DFT-r2SCAN gives substitutional lead on the titanium site (Pb_Ti) in rhombohedral BaTiO3 (#160) (1 in 7) a substitution energy of 7.72 eV.